First-principles data

| crystal | method | remark | result |
|---|---|---|---|
| tantalum nitride (11-20) [P-62m]/cubic barium stannate (100) | r2SCAN+rVV10 with HSE06 band edges | this method failed a lab check: a barrier's change between two metals on one substrate | electron barrier height 0.302 eV; hole barrier height 2.28 eV |
| tetragonal tantalum dioxide (110)/wurtzite-derived Mg2PN3 (100) | r2SCAN+rVV10 with HSE06 band edges | this method failed a lab check: a barrier's change between two metals on one substrate | electron barrier height 3.37 eV; hole barrier height 1.78 eV |
| monoclinic tantalum triselenide (10-1)/tetragonal lutetium phosphate (100) | r2SCAN+rVV10 with HSE06 band edges | this method failed a lab check: a barrier's change between two metals on one substrate | electron barrier height 4.70 eV; hole barrier height 3.59 eV |
| tantalum nitride (11-20) [P-6m2]/rhombohedral alumina (01-12) | r2SCAN+rVV10 with HSE06 band edges | this method failed a lab check: a barrier's change between two metals on one substrate | electron barrier height 3.70 eV; hole barrier height 4.50 eV |
| fcc gold (111)/hexagonal lead iodide (0001) [4H polytype] | r2SCAN+rVV10 with HSE06 band edges | this method failed a lab check: a barrier's change between two metals on one substrate | electron barrier height 0.0708 eV; hole barrier height 2.13 eV |
| hexagonal tungsten mononitride (0001)/M'-GdTaO4 (001) | r2SCAN+rVV10 with HSE06 band edges | this method failed a lab check: a barrier's change between two metals on one substrate; 4f levels left out | electron barrier height 1.81 eV; hole barrier height 3.80 eV |
| Pm-3m HfRu(111) on P63/mmc BaAgP(0001) | r2SCAN+rVV10 with HSE06 band edges | this method failed a lab check: a barrier's change between two metals on one substrate | electron barrier height 0.529 eV; hole barrier height 0.205 eV |
| fcc aluminum (100)/cubic magnesium ditelluride (100) | r2SCAN+rVV10 with HSE06 band edges | this method failed a lab check: a barrier's change between two metals on one substrate | electron barrier height 1.27 eV; hole barrier height 0.474 eV |
| scandium (0001)–1L molybdenum ditelluride interface | r2SCAN+rVV10 with HSE06 band edges | this method failed a lab check: a barrier's change between two contacts, against spectra | electron barrier height 0.564 eV; hole barrier height 0.812 eV |
| fcc aluminum (100)/cubic barium magnesium tungstate (100) | r2SCAN+rVV10 with HSE06 band edges | this method failed a lab check: a barrier's change between two metals on one substrate | electron barrier height 0.915 eV; hole barrier height 3.37 eV |
| NaTl-type LiGa (110)/orthorhombic scandium(III) telluride (001) | r2SCAN+rVV10 with HSE06 band edges | this method failed a lab check: a barrier's change between two metals on one substrate | electron barrier height 0.170 eV; hole barrier height 0.158 eV |
| fcc copper (100)/triclinic HZO (001) [baddeleyite (001)] | r2SCAN+rVV10 with HSE06 band edges | this method failed a lab check: a barrier's change between two metals on one substrate | electron barrier height 1.35 eV; hole barrier height 4.02 eV |
| monoclinic molybdenum dioxide (10-1)/rhombohedral gallium oxide (01-12) | r2SCAN+rVV10 with HSE06 band edges | this method failed a lab check: a barrier's change between two metals on one substrate | electron barrier height 0.395 eV; hole barrier height 4.24 eV |
| cubic titanium nitride (100)/α-Mg3Sb2 (0001) | r2SCAN+rVV10 with HSE06 band edges | this method failed a lab check: a barrier's change between two metals on one substrate | electron barrier height -0.0789 eV; hole barrier height 0.596 eV |
| fcc copper (100)/tetragonal Ag2BaGeS4 (001) | r2SCAN+rVV10 with HSE06 band edges | this method failed a lab check: a barrier's change between two metals on one substrate | electron barrier height 0.361 eV; hole barrier height 1.27 eV |
| Fm-3m Ag(100) on I-4 Cu2ZnSnSe4(100) | r2SCAN+rVV10 with HSE06 band edges | this method failed a lab check: a barrier's change between two metals on one substrate | electron barrier height 0.0772 eV; hole barrier height 0.686 eV |
| gallium nitride–Sr0.6P0.4O1.6 interface | r2SCAN with hybrid band edges | a learned potential made the glass; this method failed a lab check: barrier for electrons | electron barrier height 2.51 eV |
| rhombohedral B13C2 (01-15)/cubic aluminum phosphide (110) | r2SCAN+rVV10 with HSE06 band edges | this method failed a lab check: a barrier's change between two metals on one substrate | electron barrier height 0.806 eV; hole barrier height 1.46 eV |
| Ru on AlGaAs2(001) | r2SCAN with HSE06 band edges | this method failed a lab check: a barrier's change between two contacts on one III–V crystal; this method failed a lab check: a barrier's change between two nitrides or other such compounds on Si or Ge | electron barrier height 1.01 eV; hole barrier height 0.732 eV |
| fcc palladium (111)/rhombohedral alumina (0001) | r2SCAN+rVV10 with HSE06 band edges | this method failed a lab check: a barrier's change between two metals on one substrate | electron barrier height 5.30 eV; hole barrier height 2.89 eV |
| tetragonal molybdenum disilicide (001)/tetragonal manganese(II) fluoride (100) | r2SCAN+rVV10 with HSE06 band edges | this method failed a lab check: a barrier's change between two metals on one substrate | electron barrier height 2.38 eV; hole barrier height 2.44 eV |
| hexagonal tantalum disilicide (0001)/cubic cadmium selenide (110) | r2SCAN+rVV10 with HSE06 band edges | this method failed a lab check: a barrier's change between two metals on one substrate | electron barrier height -0.0843 eV; hole barrier height 1.47 eV |
| fcc platinum (111)/M-LiTa3O8 (110) | r2SCAN+rVV10 with HSE06 band edges | this method failed a lab check: a barrier's change between two metals on one substrate | electron barrier height 0.844 eV; hole barrier height 4.06 eV |
| monolayer GeS on AuIn2(111) | r2SCAN+rVV10 with HSE06 band edges | this method failed a lab check: a barrier's change between two contacts, against spectra | electron barrier height 0.850 eV; hole barrier height 1.55 eV |